Calculated properties

Q: What does RPBE//r2SCAN+rVV10 give for the etch step *GaCl + *N + HF(g) + H2O(g) → *GaCl-F + *N-H + H2O(g), where F is shared with Ga and Ga (HF splitting its H-F bond over GaCl and N, with H2O as the proton's relay) on GaN(0001) with 3 Cl per 4 outermost Ga atoms (initial d(N–Ga) = 1.93, 1.94, 1.95, 1.98 Å at one N site, 1.05 nm² supercell) (remark: not checked against measurements; other bonds change too; the polar slab has an unscreened field)?
A: The total co-adsorption energy of the two molecules in the initial state, negative for binding is 0.19 eV.

Task: estimate the DFT-r2SCAN result for a Ga atom (bonded to 4 O; 3.79 Å from the defect) at an O vacancy (charge 0; the missing O was bonded to 2 Ga and 1 Zn; nearest metals Ga at 1.7 Å, Zn at 1.7 Å, Ga at 2.4 Å, Ga at 3.2 Å and Ga at 3.5 Å) in amorphous Ga-Zn oxide (Ga:Zn = 2:1) (remark: not checked against measurements; a learned potential made the glass; with the core hole its sign may differ).
Answer: initial-state Ga 1s core-level binding energy shift relative to the Ga average in the defect-free film 0.20 eV and Ga 1s BE shift (initial state only, same atom, defective minus pristine) -0.13 eV

Q: What does DFT-HSE06 give for the Re_Si defect in 4H-silicon carbide (4H polytype, charge 0, spin 1/2, on the hexagonal site of Si, about Cs symmetry, nucleus: Si with 4 C at 1.88 to 1.89 Å, 3.14 Å from the atom with the most spin, mean of 2 alike) (remark: a mean over unlike nuclei or directions)?
A: The Voronoi spin population of the atom is 0.006 electrons, the s-orbital spin population in the atom's PAW sphere is 0.001 electrons and the p-projected spin magnetization within the atom's PAW sphere is 0.004 electrons.

Q: What does DD-PBE0 on HSE06 geometries give for the Nb_Hf-Y_Hf complex in baddeleyite-type hafnium oxide (charge -1, spin 1/2, about C1 symmetry, nucleus: Hf with 7 O at 2.01 to 2.28 Å, 3.4 Å from the atom with the most spin)?
A: The Voronoi spin population of the atom is 0.006 electrons.

Task: estimate the PBE0-D3(BJ)/SMD//B3LYP-D4 result for aqueous Ge–Si hydrolysis (cluster: Ge(SiH₃)₃-SiH₃, model for: SiGe, reagent: H2O, assisting species: NH₃) (3 extra explicit H2O, [etchant] = 1 M, direct route, no adduct) (remark: this method missed its lab check).
Answer: ΔG(separated reactants → reactant complex) at 25 °C 31.2 kJ mol⁻¹, Gibbs free energy of the first transition state (Ge-O bond formation and Ge-Si bond cleavage) relative to the separated reactants at 25 °C 174.1 kJ mol⁻¹, G(intermediate) − G(separated reactants) at 25 °C (bond broken, new group on the center) 154.5 kJ mol⁻¹, free energy of the hydrogen-transfer transition state TS2 with respect to the isolated reactants at 25 °C 159.4 kJ mol⁻¹ and Gibbs free energy change from the separated reactants to the product complex at 25 °C 60.3 kJ mol⁻¹

Q: What does r2SCAN+rVV10//rev-vdW-DF2 give for Ru(CO)₄* → Ru(CO)₃* + CO* on Al-terminated RuAl(100) with 7.4 CO nm⁻² preadsorbed (in-plane cell area 1.07 nm²) (remark: the same calculation in rev-vdW-DF2 missed its lab check on clean surfaces' barriers; an adsorbed state may be short-lived)?
A: The activation barrier relative to the adsorbed reactant is 0.07 eV.

Task: estimate the r2SCAN on HSE06 geometries result for Ca on Ga's site next to Fe on Ga's site in beta-Ga2O3 (C2/m) (charge +1, spin 3/2, on the Ga site with 6 O at a mean 2.00 Å and the Ga site with 6 O at a mean 2.00 Å, about C1 symmetry, nucleus: Ga with 6 O at 1.91 to 2.11 Å, 3.06 Å from the atom with the most spin) (remark: the ground state is unsure; the isotropic part lacks core polarization; in a test radical the isotropic part was over 25% off the all-electron value).
Answer: isotropic hf interaction constant a of ⁶⁹Ga 2.88 MHz and axial hyperfine coupling constant b of ⁶⁹Ga (with A∥ = a + 2b) 0.87 MHz

Task: estimate the r2SCAN on r2SCAN+rVV10 geometries result for an O atom (bonded to Mo) of intact adsorbed MoOCl4 on (001)-oriented anatase TiO₂ after surface hydroxylation (4.7 × 10¹⁴ terminal OH groups/cm²) (surface coverage 0.78 nm⁻²) (remark: the real surface's full reconstruction is left out; less sure, as electrons probably drifted into a level that the hole pulls down).
Answer: Q_Bader of O (final state, incl. core-hole charge) -0.45 e and extra electrons in the adsorbate's Bader volumes with the core hole relative to the ground state (overestimate of charge transfer) 0.17

Q: What does harmonic transition-state theory on rev-vdW-DF2 give for the surface reaction CH₃CH₂OH(ads) + F(ads) → CH₃CH₂O(ads) + HF(ads) on Rh(111) bearing 9.9 preadsorbed F per nm² (in-plane cell area 1.01 nm²) (remark: this method missed its lab check on clean surfaces' barriers; an adsorbed state may be short-lived)?
A: The log10 k_b (s⁻¹ per site, unit coverages) at 300 °C is 3.8.

Task: estimate the r2SCAN+rVV10 on rescaled rev-vdW-DF2 geometries result for Pd in place of one Al atom 5.3 Å below the Al-terminated Al3Ta(110) surface (remark: the same calculation in rev-vdW-DF2 missed its lab check on pure metals).
Answer: substitution energy of Pd for Al relative to bulk Pd and bulk Al -0.13 eV

Task: estimate the PBEsol on r2SCAN geometries result for an extra Rh atom in borophosphosilicate glass with 3 B and 2 P per 14 Si (ground-state site in each structural model, averaged over models) (remark: not checked against measurements; the glass is a bond-switching model).
Answer: (+2/+1) double donor level above the valence band 0.45 eV, (+1/0) donor level above the valence band 2.28 eV and (0/-1) acceptor level above the valence band 2.87 eV

Q: What does r2SCAN+rVV10 give for the reaction O-H* + Cu(hfac)(vtms) → O-Cu(vtms)* + Hhfac (first ligand exchange; vtms = vinyltrimethylsilane) on hydroxylated α-Al2O3(0001), with 15.3 bridging OH per nm² (1.37 nm² cell)?
A: The shift in the cell's dipole toward the vacuum after the step and purge of any gaseous product, referenced to the pre-step surface is 0.00 e Å.

Task: estimate the r2SCAN+rVV10 result for a C atom (bonded to 2 H, C and S) of intact adsorbed BuSH on bare Co(0001) surface (surface coverage 1.19 nm⁻²) (remark: at best metastable, as a reacted form is lower).
Answer: C–H bond length 1.09 Å, d(C–C) 1.52 Å, C–S bond length 1.85 Å and perpendicular height above the outermost heavy atom of the adsorbate-free substrate 3.2 Å

Task: estimate the ωB97M-V/SMD//B3LYP-D4 result for the aqueous TiF₃-OTi(OH)₃ + OH⁻ reaction (Ti–O cleavage, TiO₂ cluster model) (hydrolysis reaction, 3 additional explicit waters, etchant concentration 1 mol/L) (remark: this method missed its lab check; rough, as its top isn't a saddle; the metal has fewer neighbors than in many solids, so may react far more easily than its film; the metal may hold too few waters; ωB97M-V's barriers on metals are below measured ones; forms with a further bridge, which can be much lower, were left out).
Answer: overall free-energy barrier ΔG‡ (25 °C, largest climb from the reactants or any earlier minimum) 28.0 kJ mol⁻¹ and log10 of the Eyring rate constant per bond (s⁻¹) at 25 °C and 1 M etchant 7.9

Q: What does DFT-r2SCAN give for the Hᵢ defect in pentatitanium trisilicide (Ti₅Si₃) (P6₃/mcm, #193) (most stable position, H coordination: 6 Ti)?
A: The smallest ħω of the three localized H modes in a rigid host lattice is 86 meV, the intermediate ħω of the three localized H modes in a rigid host lattice is 87 meV and the highest vibrational mode energy ħω of H (host atoms fixed) is 87 meV.

Task: estimate the PBEsol ΔSCF on HSE06 geometries result for a Si atom (bonded to 3 O at 1.63 to 1.65 Å and 1 Si at 2.39 Å; 1.4 Å from the defect's centre; 4.1 Å into the amorphous SiO2 from the interface) at an O vacancy (charge 0; 3.0 Å into the amorphous SiO2 from the interface) in a stack of (100)-oriented orthorhombic Hf₀.₅Zr₀.₅O₂ on amorphous SiO₂ (remark: atoms' shifts narrowly missed their lab check; one small model of the interface; the alloy is an ordered stand-in; the frozen core made Si's shifts 12% too large in test molecules).
Answer: ΔBE(Si 2p) vs. the interior mean of defect-free amorphous SiO₂ -0.70 eV, ΔE_init(Si 2p) relative to the mean binding energy inside defect-free a-SiO₂ -0.13 eV and total minus initial-state Si 2p BE shift, both measured from the mean line inside the amorphous SiO₂ with the defect absent -0.57 eV

Q: What does ωB97X-D3(BJ) give for the product complex of the gas-phase ligand exchange RhF6 + SiH3N(CH3)2 → Rh(N(CH3)2)F5 + SiH3F (2S + 1 = 4)?
A: The r_Rh–F (bond cleaved in the reaction) is 3.72 Å, the MBO of the Rh–F bond that breaks in the reaction is 0.00, the r_Si–N (bond cleaved in the reaction) is 4.09 Å, the MBO of the Si–N bond that breaks in the reaction is 0.00, the r_Rh–N (bond formed during the reaction) is 2.02 Å and the Mayer bond order (MBO) of the Rh–N bond created during the reaction is 0.60.

Task: estimate the DFT-r2SCAN result for C_O+H near the a-SiO₂/a-InGaZnO₄ interface (model 2) (d_int = 3.7 Å (in a-InGaZnO₄, from interface #1)) (remark: one site in one model; one charge is only metastable; the glass itself may hold the carrier; includes a wider rearrangement of the stack; the same calculation in HSE06 missed its lab check).
Answer: (+1/0) charge transition level above the VBM of amorphous InGaZnO₄ 1.67 eV

Task: estimate the r2SCAN ΔSCF on r2SCAN+rVV10 geometries result for a C atom (in C6H18N3Ti; bonded to 3 H and N; one of 6 alike) of the adsorbed product of the step Ti(NMe2)4 → Ti(NMe2)3* + NMe2* on bare Ni(111) surface (surface coverage 1.20 nm⁻²) (remark: not checked against measurements; the product may have lower forms; the hole is probably overscreened in this small cell; a charge-transfer final state, so the main line may lie higher).
Answer: core-level C 1s binding-energy shift (relative to C bonded to 3 H and N in gaseous Ti(NMe2)4, a mean over 8 such atoms, after adding the adsorbate-free surface's work function) 0.18 eV and final-state (screening) part of the C 1s shift (relative to C bonded to 3 H and N in gaseous Ti(NMe2)4, a mean over 8 such atoms, after adding the adsorbate-free surface's work function) -1.40 eV

Q: What does r2SCAN+rVV10 give for orthorhombic antipolar Hf₀.₅Zr₀.₅O₂ (space group No. 61, Pbca) containing scandium on 12.5% of its cation sites and charge-balancing oxygen vacancies on 3.12% of its O sites (ε_xx = ε_yy = 0% referred to the polar phase's (111) plane, this phase's own lowest-energy orientation, one SQS realization, Hf₁₄Zr₁₄Sc₄O₆₂) (remark: not checked against measurements)?
A: The shortest pseudocubic lattice parameter is 5.019 Å, the pseudocubic lattice parameter b_pc, with a_pc ≤ b_pc ≤ c_pc is 5.090 Å and the long-axis lattice parameter of the pseudocubic cell is 5.215 Å.

Q: What does RPBE//rev-vdW-DF2 give for AlH₂I* → AlHI* + H* on Al/Cu-terminated η2-CuAl(001) (axes b < c < a) (remark: a lower path, on which other bonds change too, may exist; the barrier may be too low, as DFT didn't follow the whole path)?
A: The activation barrier relative to the adsorbed reactant is 0.94 eV and the apparent activation barrier, referenced to the gas-phase reactant is -0.75 eV.

Q: What does LAK on r2SCAN geometries give for an O atom (bonded to 3 Ga; 2.69 Å from the defect) at an O vacancy holding one H (charge +1; as H on metal; the missing O was bonded to 3 Ga; nearest metals Ga at 1.8 Å, Ga at 2.0 Å, Ga at 2.1 Å, Ga at 3.1 Å and Ga at 3.6 Å) in non-crystalline In-Ga oxide of metal composition In:Ga = 1:5 (remark: such values missed their lab check; a learned potential made the glass; the sign means little, as η is near 1)?
A: The ¹⁷O NMR quadrupolar coupling parameter C_Q is 4.01 MHz.

Q: What does B3LYP-D4/C-PCM give for the first intermediate in the aqueous cleavage of the Si-O bond of Si(OSiH3)2(OH)-OH (a cluster model of SiO2) by F⁻ with NH4⁺ (3 further explicit waters, etchant at 1 mol/L, its parts already together, associative path; at this point: adduct)?
A: The interatomic distance r(Si-O) for the bond to the departing group is 1.675 Å, the d(Si–F) of the new bond is 1.750 Å and the angle subtended at the central atom by the added group and the leaving group is 87 °.

Q: What does DFT-r2SCAN give for (110) cleavage of hafnium disilicide (HfSi₂) (Cmcm, #63) (C49 structure, axes c < a < b, cut between atomic planes 0.70 Å apart, with Si outermost on both sides) (remark: r2SCAN probably overstates the clean faces' magnetism)?
A: The unrelaxed separation energy at an opening displacement of 1.4 Å is 2.874 J m⁻², the unrelaxed separation energy at an opening displacement of 1.9 Å is 3.514 J m⁻², the unrelaxed separation energy at an opening displacement of 2.6 Å is 3.925 J m⁻², the unrelaxed separation energy at an opening displacement of 3.6 Å is 4.105 J m⁻² and the unrelaxed cleavage energy at full separation is 4.180 J m⁻².